Relaxed structures from a DFT study of P on Si's site at the threading edge (a-type) dislocation in SiC (P63mc)

They can include metastable forms and reference structures, such as a clean host or a free molecule. Learned potentials proposed many of the starting structures, and made any amorphous part.

The defect in the dipole's cell (C240PSi239, charge +1), relaxed in r2SCAN:
480
Lattice="13.9724 -16.1839 0.0157 16.7774 16.1839 -0.0009 0 0 10.0766" pbc="T T T"
Si 3.013 -3.269 0.006
Si 8.905 -3.333 0.008
Si 11.853 -3.2 0.007
Si 9.947 -0.524 0.007
Si 16.014 -0.379 0.007
Si 4.048 2.114 0.01
Si 7.645 2.1 0.023
Si 10.843 2.244 0.003
Si 9.006 4.916 0.001
Si 21.183 5.193 0.008
Si 4.811 -0.77 0.076
Si 7.117 -0.803 0.111
Si 19.153 -0.239 0.064
C 5.962 -3.472 1.849
C 14.843 -13.963 1.899
C 10.422 -11.259 1.889
C 13.494 -11.274 1.898
C 16.628 -11.305 1.907
C 8.994 -8.603 1.883
C 12.036 -8.609 1.892
C 15.118 -8.584 1.9
C 18.237 -8.553 1.906
C 21.333 -8.531 1.909
C 7.485 -6.013 1.876
C 10.504 -5.969 1.886
C 13.532 -5.904 1.895
C 16.623 -5.835 1.898
C 22.906 -5.754 1.902
C 19.772 -5.706 1.908
C 8.912 -3.37 1.883
C 3.028 -3.263 1.887
C 11.855 -3.226 1.896
C 14.89 -3.162 1.897
C 24.635 -3.088 1.9
C 18.028 -3.04 1.902
C 21.442 -2.914 1.897
C 7.306 -0.763 1.934
C 4.682 -0.676 1.927
C 1.84 -0.491 1.875
C 10.036 -0.547 1.886
C 12.969 -0.455 1.891
C 15.973 -0.386 1.894
C 23.441 -0.36 1.901
C 26.536 -0.416 1.896
C 29.594 -0.443 1.897
C 18.922 -0.099 1.88
C 4.102 2.104 1.896
C 7.498 2.059 1.904
C 10.768 2.214 1.894
C 28.51 2.249 1.892
C 13.869 2.302 1.883
C 25.479 2.29 1.881
C 16.832 2.414 1.864
C 22.565 2.451 1.864
C 19.706 2.602 1.852
C 5.817 4.823 1.893
C 8.973 4.89 1.901
C 12.097 4.977 1.891
C 15.149 5.044 1.882
C 24.185 5.012 1.877
C 18.144 5.12 1.874
C 21.178 5.13 1.88
C 22.724 7.643 1.877
C 10.469 7.674 1.892
C 13.562 7.7 1.886
C 16.608 7.723 1.882
C 19.651 7.691 1.879
C 21.203 10.215 1.874
C 18.181 10.331 1.883
C 12.062 10.384 1.886
C 15.141 10.379 1.884
C 16.824 13.033 1.886
C 13.773 13.062 1.886
Si 13.212 -14.858 2.527
Si 11.919 -12.162 2.525
Si 15.017 -12.18 2.524
Si 10.497 -9.496 2.524
Si 13.565 -9.493 2.526
Si 16.671 -9.486 2.526
Si 19.789 -9.503 2.526
Si 9 -6.865 2.523
Si 5.949 -6.823 2.522
Si 12.03 -6.84 2.524
Si 15.096 -6.782 2.525
Si 18.216 -6.702 2.526
Si 21.331 -6.673 2.53
Si 7.457 -4.297 2.515
Si 4.454 -4.25 2.515
Si 10.424 -4.217 2.521
Si 13.413 -4.119 2.523
Si 16.511 -4.027 2.524
Si 26.159 -4.016 2.53
Si 23.009 -3.944 2.539
Si 19.712 -3.835 2.541
Si 5.983 -1.77 2.51
Si 8.733 -1.627 2.52
Si 3.196 -1.501 2.534
Si 11.57 -1.441 2.52
Si 14.555 -1.374 2.514
Si 24.947 -1.326 2.538
Si 28.015 -1.349 2.53
Si 17.662 -1.243 2.504
Si 5.702 0.986 2.473
Si 9.275 1.172 2.505
Si 2.37 1.259 2.506
Si 12.429 1.321 2.512
Si 15.459 1.398 2.508
Si 23.922 1.444 2.536
Si 26.925 1.355 2.527
Si 18.368 1.558 2.485
Si 4.207 3.92 2.502
Si 7.416 3.898 2.501
Si 10.587 4.019 2.511
Si 13.675 4.094 2.513
Si 25.644 4.066 2.522
Si 16.686 4.173 2.51
Si 22.647 4.214 2.529
Si 19.664 4.307 2.527
Si 8.928 6.726 2.516
Si 12.035 6.778 2.516
Si 15.098 6.816 2.517
Si 21.182 6.846 2.524
Si 24.228 6.754 2.522
Si 18.125 6.851 2.52
Si 19.669 9.416 2.521
Si 10.489 9.49 2.516
Si 13.593 9.483 2.516
Si 16.643 9.475 2.519
Si 15.267 12.147 2.518
Si 18.275 12.08 2.521
Si 17.07 14.806 2.516
P 21.929 -1.248 2.62
Si 21.073 1.776 2.653
C 5.961 -1.86 4.327
C 22.066 -1.325 4.296
C 13.26 -14.864 4.426
C 11.941 -12.17 4.421
C 15.036 -12.184 4.424
C 10.506 -9.505 4.415
C 13.575 -9.499 4.421
C 16.678 -9.489 4.428
C 19.792 -9.516 4.434
C 9.003 -6.878 4.406
C 12.031 -6.852 4.416
C 5.945 -6.834 4.402
C 15.095 -6.788 4.425
C 18.22 -6.707 4.433
C 21.33 -6.683 4.436
C 4.447 -4.279 4.387
C 7.457 -4.329 4.391
C 10.421 -4.244 4.405
C 13.394 -4.133 4.418
C 16.498 -4.035 4.429
C 22.994 -3.956 4.446
C 26.173 -4.019 4.431
C 19.735 -3.821 4.438
C 8.758 -1.704 4.4
C 3.239 -1.524 4.408
C 11.528 -1.469 4.414
C 14.503 -1.4 4.411
C 28.07 -1.359 4.423
C 17.606 -1.295 4.396
C 25.002 -1.315 4.419
C 5.652 1.063 4.417
C 9.252 1.174 4.423
C 2.408 1.262 4.416
C 12.376 1.309 4.418
C 26.975 1.346 4.42
C 15.399 1.386 4.413
C 23.977 1.424 4.408
C 18.29 1.594 4.394
C 21.105 1.601 4.411
C 4.212 3.929 4.411
C 7.408 3.87 4.415
C 10.573 4.008 4.415
C 13.655 4.079 4.414
C 25.661 4.056 4.416
C 16.667 4.169 4.408
C 22.661 4.194 4.404
C 19.656 4.276 4.403
C 8.922 6.712 4.419
C 24.233 6.748 4.407
C 12.03 6.768 4.416
C 15.093 6.807 4.411
C 18.121 6.84 4.403
C 21.178 6.833 4.4
C 19.666 9.403 4.399
C 10.489 9.482 4.42
C 13.599 9.477 4.413
C 16.649 9.467 4.406
C 15.29 12.138 4.409
C 18.292 12.069 4.4
C 17.122 14.79 4.411
Si 14.878 -13.969 5.047
Si 10.44 -11.263 5.045
Si 13.511 -11.281 5.044
Si 16.635 -11.312 5.041
Si 8.998 -8.608 5.043
Si 12.041 -8.616 5.044
Si 15.119 -8.592 5.044
Si 18.236 -8.571 5.045
Si 21.332 -8.552 5.048
Si 7.481 -6.032 5.042
Si 10.498 -5.985 5.043
Si 13.52 -5.916 5.043
Si 16.611 -5.847 5.046
Si 19.765 -5.74 5.046
Si 5.957 -3.52 5.045
Si 8.9 -3.426 5.048
Si 3.053 -3.279 5.034
Si 11.823 -3.244 5.042
Si 14.852 -3.176 5.043
Si 4.796 -0.696 5.002
Si 12.891 -0.466 5.048
Si 15.857 -0.368 5.049
Si 26.62 -0.42 5.048
Si 23.551 -0.32 5.02
Si 7.487 2.015 5.039
Si 4.105 2.115 5.023
Si 10.739 2.208 5.038
Si 28.554 2.242 5.048
Si 13.824 2.292 5.042
Si 25.525 2.291 5.049
Si 22.578 2.44 5.036
Si 19.722 2.544 5.04
Si 5.817 4.807 5.031
Si 8.963 4.865 5.028
Si 12.085 4.964 5.034
Si 15.135 5.038 5.038
Si 24.194 5.012 5.044
Si 18.142 5.109 5.042
Si 21.174 5.112 5.034
Si 22.719 7.633 5.041
Si 10.47 7.658 5.034
Si 13.563 7.693 5.036
Si 16.611 7.716 5.038
Si 19.65 7.683 5.038
Si 21.201 10.201 5.04
Si 18.191 10.324 5.036
Si 12.076 10.377 5.036
Si 15.157 10.371 5.037
Si 16.858 13.023 5.036
Si 13.812 13.056 5.034
Si 22.914 -5.78 5.054
Si 17.997 -3.058 5.051
Si 24.667 -3.086 5.052
Si 21.426 -2.97 5.052
Si 7.275 -1.029 5.1
Si 9.96 -0.563 5.063
Si 1.919 -0.5 5.057
Si 29.666 -0.451 5.054
Si 18.655 -0.032 5.108
Si 16.778 2.425 5.052
C 14.865 -13.965 6.942
C 10.436 -11.25 6.931
C 13.502 -11.27 6.934
C 16.627 -11.303 6.936
C 9.004 -8.583 6.923
C 12.039 -8.598 6.931
C 15.116 -8.583 6.937
C 18.235 -8.57 6.944
C 21.333 -8.544 6.946
C 7.486 -6 6.916
C 10.496 -5.949 6.925
C 13.523 -5.897 6.933
C 16.617 -5.842 6.942
C 19.756 -5.733 6.945
C 5.956 -3.498 6.906
C 8.873 -3.352 6.914
C 3.044 -3.277 6.904
C 11.817 -3.219 6.926
C 14.863 -3.161 6.933
C 18.007 -3.062 6.943
C 24.608 -3.066 6.944
C 21.321 -2.859 6.943
C 5.135 -0.782 6.875
C 6.774 -0.807 6.889
C 2.039 -0.506 6.939
C 9.805 -0.549 6.94
C 12.866 -0.464 6.932
C 15.902 -0.403 6.926
C 26.602 -0.42 6.937
C 29.681 -0.449 6.941
C 18.934 -0.296 6.891
C 23.544 -0.34 6.895
C 4.106 2.118 6.926
C 7.58 2.092 6.937
C 10.788 2.231 6.934
C 28.539 2.247 6.936
C 13.866 2.299 6.932
C 25.513 2.298 6.933
C 16.853 2.379 6.931
C 22.621 2.538 6.897
C 19.732 2.585 6.902
C 5.828 4.801 6.932
C 8.99 4.903 6.924
C 12.104 4.988 6.926
C 15.158 5.041 6.925
C 24.202 5.049 6.922
C 18.153 5.124 6.918
C 21.179 5.172 6.902
C 10.469 7.685 6.929
C 13.566 7.708 6.926
C 16.613 7.73 6.92
C 19.647 7.711 6.913
C 22.724 7.668 6.916
C 21.199 10.224 6.912
C 18.185 10.34 6.915
C 12.058 10.398 6.929
C 15.149 10.387 6.923
C 16.852 13.035 6.919
C 13.785 13.067 6.923
C 22.884 -5.734 6.953
Si 4.583 -2.49 7.546
Si 22.319 0.84 7.534
Si 16.521 -13.107 7.57
Si 13.356 -13.047 7.568
Si 11.988 -10.369 7.565
Si 15.081 -10.387 7.565
Si 18.227 -10.428 7.567
Si 8.961 -10.317 7.565
Si 7.489 -7.714 7.563
Si 10.52 -7.705 7.564
Si 13.566 -7.689 7.564
Si 16.661 -7.667 7.565
Si 19.777 -7.609 7.567
Si 22.877 -7.59 7.571
Si 5.959 -5.181 7.563
Si 8.964 -5.097 7.567
Si 11.967 -5.005 7.562
Si 15.023 -4.962 7.563
Si 18.135 -4.882 7.563
Si 24.496 -4.867 7.566
Si 21.317 -4.773 7.566
Si 7.345 -2.546 7.569
Si 10.247 -2.33 7.564
Si 13.255 -2.254 7.561
Si 16.327 -2.193 7.562
Si 26.265 -2.192 7.565
Si 19.511 -2.059 7.552
Si 23.086 -2.082 7.554
Si 3.759 0.343 7.566
Si 8.088 0.339 7.586
Si 0.564 0.448 7.56
Si 11.227 0.455 7.569
Si 14.279 0.523 7.569
Si 25.157 0.535 7.562
Si 28.213 0.481 7.57
Si 17.267 0.623 7.578
Si 20.107 0.909 7.55
Si 5.836 2.929 7.569
Si 9.118 3.094 7.558
Si 12.268 3.197 7.561
Si 27.07 3.171 7.567
Si 15.305 3.27 7.566
Si 24.121 3.32 7.561
Si 18.245 3.399 7.562
Si 21.19 3.481 7.551
Si 7.385 5.776 7.554
Si 10.516 5.863 7.554
Si 13.608 5.923 7.557
Si 16.637 5.982 7.559
Si 19.657 5.998 7.56
Si 22.713 5.957 7.562
Si 21.19 8.513 7.559
Si 12.021 8.598 7.555
Si 15.098 8.617 7.556
Si 18.143 8.597 7.557
Si 19.731 11.162 7.556
Si 13.639 11.287 7.554
Si 16.708 11.266 7.555
Si 18.428 13.905 7.555
Si 15.388 13.962 7.553
C 8.947 -10.314 9.447
C 7.491 -7.698 9.442
C 5.963 -5.15 9.434
C 8.981 -5.079 9.449
C 4.526 -2.475 9.429
C 7.403 -2.503 9.434
C 3.569 0.372 9.435
C 8.288 0.379 9.442
C 17.436 0.619 9.444
C 22.031 0.847 9.431
C 20.401 0.898 9.432
C 15.352 3.282 9.445
C 24.087 3.318 9.436
C 18.287 3.397 9.428
C 21.196 3.528 9.419
C 16.65 5.985 9.443
C 19.661 6.013 9.438
C 22.717 5.973 9.439
C 21.195 8.524 9.441
C 15.095 8.624 9.448
C 18.139 8.604 9.444
C 19.717 11.168 9.445
C 13.619 11.296 9.45
C 16.69 11.276 9.449
C 18.377 13.917 9.446
C 15.337 13.97 9.448
C 14.435 -15.723 9.459
C 16.49 -13.097 9.473
C 13.316 -13.038 9.463
C 11.972 -10.362 9.457
C 15.069 -10.379 9.466
C 18.227 -10.424 9.473
C 10.521 -7.697 9.452
C 13.567 -7.678 9.461
C 16.665 -7.657 9.467
C 19.777 -7.59 9.474
C 22.877 -7.577 9.474
C 11.985 -4.988 9.457
C 15.043 -4.947 9.461
C 18.151 -4.865 9.466
C 24.481 -4.858 9.466
C 21.318 -4.759 9.478
C 10.3 -2.305 9.453
C 13.311 -2.236 9.458
C 16.387 -2.176 9.463
C 26.214 -2.187 9.465
C 23.032 -2.086 9.459
C 19.581 -2.045 9.479
C 11.343 0.477 9.45
C 14.385 0.536 9.455
C 25.022 0.54 9.464
C 28.124 0.488 9.461
C 5.84 2.892 9.467
C 9.153 3.113 9.466
C 12.312 3.213 9.456
C 27.028 3.18 9.453
C 7.387 5.783 9.461
C 10.527 5.877 9.458
C 13.622 5.934 9.45
C 12.019 8.607 9.453
Si 14.814 -13.959 10.086
Si 13.481 -11.263 10.084
Si 16.609 -11.298 10.087
Si 10.415 -11.24 10.082
Si 8.995 -8.575 10.081
Si 12.033 -8.591 10.082
Si 15.111 -8.576 10.083
Si 18.232 -8.565 10.084
Si 21.332 -8.536 10.087
Si 7.486 -5.977 10.081
Si 10.503 -5.941 10.082
Si 13.532 -5.885 10.081
Si 16.623 -5.832 10.079
Si 19.754 -5.732 10.083
Si 22.89 -5.735 10.079
Si 5.957 -3.433 10.064
Si 14.898 -3.144 10.08
Si 24.588 -3.057 10.077
Si 18.04 -3.041 10.076
Si 21.33 -2.891 10.053
Si 1.908 -0.494 10.068
Si 12.958 -0.444 10.082
Si 26.505 -0.409 10.083
Si 29.599 -0.44 10.086
Si 23.336 -0.302 10.076
Si 13.924 2.315 10.075
Si 25.457 2.311 10.077
Si 28.488 2.255 10.083
Si 16.917 2.392 10.066
Si 22.556 2.525 10.065
Si 19.808 2.577 10.065
Si 5.827 4.8 10.071
Si 12.125 5 10.075
Si 24.182 5.049 10.077
Si 15.178 5.053 10.074
Si 18.178 5.128 10.075
Si 10.477 7.691 10.072
Si 13.571 7.716 10.073
Si 16.618 7.735 10.076
Si 19.652 7.726 10.079
Si 22.727 7.681 10.079
Si 21.204 10.245 10.078
Si 18.176 10.345 10.077
Si 12.053 10.404 10.07
Si 15.139 10.394 10.074
Si 16.817 13.046 10.076
Si 13.755 13.077 10.071

The defect in the dipole's cell (C240PSi239, charge +1), relaxed in r2SCAN:
480
Lattice="13.9724 -16.1839 0.0157 16.7774 16.1839 -0.0009 0 0 10.0766" pbc="T T T"
Si 3.01 -3.269 0.007
Si 8.905 -3.331 0.009
Si 11.855 -3.2 0.008
Si 9.948 -0.524 0.007
Si 12.962 -0.448 0.005
Si 16.024 -0.386 0.008
Si 26.494 -0.405 0.013
Si 23.332 -0.293 0.02
Si 4.047 2.11 0.011
Si 7.647 2.098 0.023
Si 9.006 4.911 0.002
Si 21.187 5.193 0.009
Si 19.657 7.724 0.005
Si 18.177 10.348 0.005
Si 12.038 10.41 0
Si 13.743 13.084 -0.001
Si 16.811 13.052 0.003
Si 4.807 -0.772 0.077
Si 7.113 -0.802 0.111
Si 19.167 -0.25 0.071
C 5.959 -3.473 1.85
C 19.708 2.607 1.843
C 14.842 -13.967 1.901
C 10.425 -11.255 1.89
C 13.494 -11.276 1.899
C 16.628 -11.311 1.909
C 8.998 -8.596 1.883
C 12.038 -8.607 1.893
C 15.118 -8.588 1.901
C 18.236 -8.564 1.907
C 21.335 -8.541 1.91
C 7.485 -6.01 1.876
C 10.505 -5.964 1.887
C 13.532 -5.905 1.895
C 16.622 -5.842 1.9
C 22.9 -5.761 1.906
C 19.763 -5.726 1.912
C 8.909 -3.365 1.884
C 3.022 -3.265 1.887
C 11.855 -3.225 1.896
C 14.89 -3.165 1.897
C 18.027 -3.05 1.903
C 24.611 -3.08 1.907
C 21.385 -2.947 1.894
C 7.298 -0.759 1.937
C 4.676 -0.682 1.927
C 1.834 -0.495 1.876
C 10.035 -0.544 1.886
C 12.971 -0.456 1.891
C 15.981 -0.391 1.895
C 26.525 -0.417 1.902
C 29.587 -0.446 1.899
C 23.42 -0.313 1.903
C 18.966 -0.123 1.891
C 4.105 2.098 1.897
C 7.506 2.058 1.905
C 10.777 2.215 1.893
C 28.509 2.248 1.894
C 13.879 2.298 1.882
C 25.482 2.3 1.884
C 16.848 2.404 1.863
C 22.585 2.485 1.856
C 5.82 4.816 1.894
C 8.978 4.886 1.902
C 12.104 4.976 1.892
C 15.154 5.039 1.881
C 24.192 5.026 1.877
C 18.143 5.123 1.874
C 21.178 5.138 1.881
C 22.723 7.648 1.878
C 10.473 7.671 1.894
C 13.569 7.704 1.872
C 16.6 7.727 1.868
C 19.647 7.695 1.881
C 21.201 10.216 1.874
C 18.177 10.332 1.883
C 12.053 10.387 1.888
C 15.136 10.37 1.87
C 16.815 13.029 1.889
C 13.762 13.059 1.889
Si 13.207 -14.859 2.529
Si 11.918 -12.163 2.526
Si 15.017 -12.183 2.525
Si 10.499 -9.494 2.525
Si 13.566 -9.494 2.527
Si 16.671 -9.492 2.527
Si 19.789 -9.509 2.527
Si 9.003 -6.861 2.523
Si 5.951 -6.82 2.522
Si 12.031 -6.839 2.525
Si 15.097 -6.785 2.526
Si 18.216 -6.711 2.528
Si 21.325 -6.68 2.532
Si 7.457 -4.295 2.515
Si 4.452 -4.249 2.515
Si 10.424 -4.214 2.522
Si 13.414 -4.12 2.524
Si 16.515 -4.031 2.525
Si 26.134 -4.004 2.534
Si 22.966 -3.938 2.548
Si 19.724 -3.846 2.541
Si 5.979 -1.772 2.511
Si 8.729 -1.621 2.521
Si 3.191 -1.502 2.534
Si 11.572 -1.44 2.52
Si 14.562 -1.377 2.513
Si 17.682 -1.25 2.501
Si 24.901 -1.303 2.544
Si 27.999 -1.345 2.533
Si 5.713 0.977 2.472
Si 9.284 1.175 2.505
Si 2.369 1.256 2.507
Si 12.438 1.316 2.512
Si 15.473 1.387 2.506
Si 23.92 1.445 2.535
Si 26.918 1.356 2.529
Si 18.394 1.535 2.481
Si 4.209 3.915 2.502
Si 7.419 3.894 2.502
Si 10.591 4.017 2.511
Si 13.679 4.085 2.512
Si 25.646 4.069 2.523
Si 16.695 4.16 2.508
Si 22.657 4.228 2.53
Si 19.667 4.306 2.526
Si 8.927 6.721 2.517
Si 12.036 6.777 2.512
Si 15.098 6.809 2.505
Si 21.183 6.849 2.524
Si 24.234 6.762 2.523
Si 18.122 6.852 2.515
Si 19.669 9.418 2.521
Si 10.476 9.491 2.518
Si 13.582 9.487 2.506
Si 16.641 9.477 2.509
Si 15.256 12.148 2.514
Si 18.27 12.083 2.521
Si 17.061 14.808 2.518
Si 21.098 1.822 2.648
Si 21.882 -1.257 2.658
C 5.957 -1.862 4.328
C 13.257 -14.868 4.428
C 11.941 -12.172 4.422
C 15.036 -12.188 4.425
C 10.506 -9.504 4.416
C 13.575 -9.501 4.422
C 16.678 -9.495 4.429
C 19.794 -9.522 4.436
C 9.004 -6.872 4.406
C 12.03 -6.851 4.416
C 5.944 -6.83 4.402
C 15.094 -6.792 4.426
C 18.219 -6.716 4.435
C 21.329 -6.693 4.439
C 4.444 -4.278 4.387
C 7.456 -4.326 4.391
C 10.419 -4.239 4.405
C 13.393 -4.134 4.419
C 16.497 -4.04 4.43
C 26.161 -4.018 4.434
C 19.735 -3.833 4.444
C 8.755 -1.698 4.401
C 3.234 -1.526 4.408
C 11.529 -1.467 4.414
C 14.506 -1.403 4.411
C 28.06 -1.364 4.427
C 17.605 -1.302 4.396
C 21.969 -1.285 4.406
C 24.978 -1.309 4.428
C 5.657 1.057 4.416
C 9.261 1.177 4.422
C 2.407 1.258 4.418
C 12.384 1.308 4.417
C 26.972 1.342 4.422
C 15.41 1.38 4.411
C 23.971 1.421 4.413
C 18.31 1.577 4.393
C 21.122 1.683 4.387
C 4.214 3.923 4.412
C 7.413 3.869 4.416
C 10.582 4.009 4.416
C 13.661 4.075 4.412
C 25.662 4.057 4.417
C 16.673 4.161 4.406
C 22.671 4.22 4.405
C 19.649 4.291 4.403
C 8.928 6.708 4.42
C 12.043 6.77 4.422
C 15.094 6.804 4.404
C 18.109 6.849 4.408
C 21.173 6.842 4.401
C 24.237 6.76 4.408
C 19.662 9.406 4.398
C 10.49 9.471 4.421
C 13.594 9.477 4.407
C 16.645 9.469 4.4
C 15.28 12.127 4.416
C 18.286 12.069 4.4
C 17.114 14.786 4.413
C 22.984 -3.978 4.456
Si 14.875 -13.971 5.049
Si 10.44 -11.264 5.046
Si 13.509 -11.283 5.045
Si 16.635 -11.315 5.042
Si 9.001 -8.603 5.044
Si 12.041 -8.616 5.045
Si 15.119 -8.595 5.045
Si 18.236 -8.574 5.046
Si 21.332 -8.553 5.048
Si 7.483 -6.029 5.042
Si 10.5 -5.981 5.044
Si 13.522 -5.917 5.044
Si 16.612 -5.852 5.046
Si 19.764 -5.736 5.045
Si 5.956 -3.519 5.046
Si 8.899 -3.421 5.048
Si 3.051 -3.278 5.034
Si 11.825 -3.244 5.042
Si 14.856 -3.18 5.043
Si 18.007 -3.07 5.049
Si 24.639 -3.082 5.049
Si 4.792 -0.698 5.002
Si 12.898 -0.471 5.046
Si 15.871 -0.381 5.046
Si 26.596 -0.426 5.046
Si 23.487 -0.343 5.027
Si 7.496 2.016 5.039
Si 4.106 2.112 5.024
Si 10.749 2.207 5.037
Si 28.547 2.238 5.049
Si 13.835 2.283 5.04
Si 25.516 2.284 5.048
Si 16.794 2.409 5.048
Si 22.595 2.462 5.032
Si 19.728 2.554 5.037
Si 5.818 4.804 5.032
Si 8.968 4.863 5.028
Si 12.093 4.96 5.031
Si 15.14 5.026 5.031
Si 24.202 5.023 5.044
Si 18.14 5.111 5.039
Si 21.177 5.117 5.033
Si 22.721 7.637 5.041
Si 10.473 7.657 5.032
Si 13.572 7.698 5.016
Si 16.6 7.722 5.018
Si 19.649 7.687 5.036
Si 21.201 10.203 5.039
Si 18.192 10.328 5.03
Si 12.061 10.381 5.03
Si 15.148 10.362 5.017
Si 16.852 13.022 5.034
Si 13.795 13.054 5.032
Si 22.91 -5.781 5.054
Si 21.438 -2.937 5.063
Si 7.269 -1.022 5.098
Si 9.962 -0.562 5.063
Si 1.914 -0.502 5.057
Si 29.655 -0.454 5.055
Si 18.677 -0.057 5.105
C 14.863 -13.969 6.943
C 10.437 -11.25 6.932
C 13.503 -11.272 6.935
C 16.627 -11.308 6.937
C 9.004 -8.579 6.924
C 12.04 -8.598 6.931
C 15.118 -8.586 6.938
C 18.238 -8.577 6.945
C 21.34 -8.551 6.947
C 7.485 -5.998 6.916
C 10.496 -5.947 6.925
C 13.524 -5.898 6.934
C 16.618 -5.847 6.943
C 19.756 -5.743 6.946
C 5.953 -3.498 6.907
C 3.039 -3.278 6.904
C 8.872 -3.349 6.914
C 11.818 -3.219 6.926
C 14.865 -3.163 6.933
C 18.01 -3.067 6.944
C 24.599 -3.068 6.948
C 5.132 -0.783 6.876
C 6.772 -0.807 6.889
C 2.031 -0.512 6.939
C 9.807 -0.546 6.94
C 12.87 -0.465 6.932
C 29.677 -0.456 6.943
C 15.908 -0.406 6.925
C 26.601 -0.428 6.938
C 18.943 -0.301 6.89
C 23.55 -0.339 6.913
C 4.106 2.114 6.927
C 7.586 2.091 6.937
C 10.797 2.235 6.933
C 28.539 2.244 6.937
C 13.873 2.297 6.93
C 25.516 2.296 6.934
C 16.86 2.376 6.928
C 22.627 2.549 6.895
C 19.733 2.593 6.899
C 5.831 4.796 6.933
C 8.998 4.902 6.924
C 12.116 4.999 6.924
C 15.162 5.037 6.921
C 18.146 5.139 6.916
C 24.206 5.055 6.922
C 21.177 5.179 6.902
C 10.487 7.679 6.929
C 13.62 7.738 6.942
C 19.631 7.713 6.912
C 22.719 7.671 6.916
C 16.562 7.759 6.938
C 21.195 10.224 6.912
C 15.138 10.325 6.94
C 18.181 10.34 6.913
C 12.053 10.396 6.928
C 13.786 13.049 6.924
C 16.838 13.022 6.918
C 22.884 -5.746 6.955
C 21.318 -2.883 6.965
Si 4.581 -2.49 7.546
Si 22.328 0.847 7.535
Si 20.115 0.909 7.545
Si 21.194 3.483 7.549
P 15.099 8.615 7.549
Si 16.519 -13.11 7.571
Si 13.353 -13.049 7.569
Si 11.988 -10.37 7.566
Si 15.081 -10.39 7.566
Si 18.228 -10.431 7.568
Si 8.964 -10.314 7.566
Si 7.489 -7.712 7.563
Si 10.522 -7.703 7.565
Si 13.568 -7.69 7.565
Si 16.663 -7.67 7.566
Si 19.778 -7.612 7.568
Si 5.96 -5.181 7.563
Si 8.965 -5.095 7.567
Si 11.97 -5.005 7.563
Si 15.026 -4.965 7.564
Si 18.138 -4.887 7.565
Si 24.48 -4.862 7.568
Si 21.313 -4.778 7.572
Si 7.343 -2.545 7.569
Si 10.248 -2.33 7.564
Si 13.259 -2.257 7.561
Si 16.335 -2.2 7.562
Si 26.253 -2.197 7.568
Si 19.524 -2.073 7.556
Si 23.072 -2.08 7.569
Si 3.756 0.342 7.568
Si 8.089 0.338 7.586
Si 0.558 0.446 7.561
Si 11.233 0.453 7.569
Si 14.289 0.514 7.568
Si 25.153 0.53 7.566
Si 28.206 0.477 7.571
Si 17.281 0.613 7.577
Si 5.838 2.927 7.57
Si 9.124 3.092 7.558
Si 12.279 3.194 7.56
Si 27.069 3.17 7.568
Si 15.314 3.256 7.565
Si 24.127 3.322 7.56
Si 18.247 3.399 7.56
Si 7.388 5.773 7.554
Si 10.52 5.861 7.556
Si 13.623 5.907 7.565
Si 16.629 5.968 7.568
Si 19.659 5.998 7.561
Si 22.715 5.958 7.562
Si 21.187 8.514 7.56
Si 8.907 8.594 7.558
Si 12.013 8.614 7.563
Si 18.149 8.611 7.566
Si 19.734 11.165 7.556
Si 13.614 11.284 7.563
Si 16.718 11.264 7.564
Si 18.423 13.902 7.556
Si 15.378 13.96 7.556
C 8.951 -10.309 9.447
C 7.492 -7.696 9.443
C 5.962 -5.15 9.434
C 8.981 -5.077 9.449
C 4.522 -2.477 9.429
C 7.401 -2.503 9.435
C 3.564 0.368 9.436
C 8.287 0.377 9.442
C 11.345 0.477 9.45
C 17.443 0.615 9.443
C 20.404 0.898 9.429
C 22.035 0.857 9.428
C 15.359 3.279 9.443
C 24.092 3.325 9.433
C 18.288 3.399 9.424
C 21.197 3.532 9.415
C 13.627 5.929 9.45
C 16.649 5.982 9.443
C 19.66 6.016 9.439
C 22.718 5.976 9.439
C 21.193 8.525 9.441
C 15.095 8.623 9.382
C 18.138 8.606 9.444
C 19.714 11.167 9.445
C 16.688 11.274 9.448
C 18.371 13.913 9.447
C 15.33 13.967 9.45
C 14.431 -15.726 9.461
C 16.49 -13.101 9.474
C 13.316 -13.039 9.464
C 11.974 -10.361 9.458
C 15.071 -10.382 9.467
C 18.228 -10.432 9.474
C 10.523 -7.694 9.452
C 13.569 -7.679 9.462
C 16.667 -7.662 9.468
C 19.778 -7.602 9.475
C 22.879 -7.587 9.476
C 11.986 -4.987 9.458
C 15.044 -4.949 9.462
C 18.152 -4.872 9.468
C 24.474 -4.859 9.47
C 21.315 -4.779 9.477
C 10.3 -2.304 9.453
C 13.312 -2.237 9.458
C 16.388 -2.179 9.463
C 26.205 -2.189 9.468
C 19.579 -2.053 9.48
C 23.023 -2.086 9.474
C 14.39 0.534 9.455
C 25.024 0.546 9.464
C 28.121 0.487 9.463
C 5.843 2.885 9.467
C 9.158 3.109 9.465
C 12.319 3.212 9.456
C 27.03 3.182 9.454
C 7.39 5.775 9.461
C 10.532 5.872 9.459
C 12.017 8.608 9.453
C 13.611 11.294 9.451
Si 14.812 -13.96 10.088
Si 13.481 -11.264 10.085
Si 16.61 -11.302 10.088
Si 10.417 -11.24 10.083
Si 8.998 -8.572 10.082
Si 12.035 -8.59 10.083
Si 15.113 -8.579 10.084
Si 18.233 -8.572 10.085
Si 21.331 -8.544 10.088
Si 7.487 -5.976 10.082
Si 10.505 -5.939 10.082
Si 13.534 -5.886 10.082
Si 16.626 -5.835 10.081
Si 19.754 -5.742 10.088
Si 22.88 -5.739 10.085
Si 5.955 -3.433 10.065
Si 14.901 -3.146 10.081
Si 24.569 -3.051 10.087
Si 18.044 -3.047 10.081
Si 21.32 -2.911 10.073
Si 1.903 -0.494 10.07
Si 29.592 -0.437 10.09
Si 10.847 2.24 10.079
Si 13.931 2.307 10.075
Si 25.458 2.312 10.08
Si 28.486 2.256 10.085
Si 16.928 2.382 10.066
Si 22.562 2.532 10.063
Si 19.813 2.574 10.06
Si 5.828 4.795 10.072
Si 12.123 4.992 10.077
Si 15.182 5.041 10.077
Si 18.185 5.122 10.076
Si 24.187 5.052 10.077
Si 10.469 7.685 10.075
Si 13.553 7.706 10.062
Si 16.631 7.725 10.066
Si 22.73 7.682 10.08
Si 21.205 10.246 10.079
Si 15.134 10.412 10.063
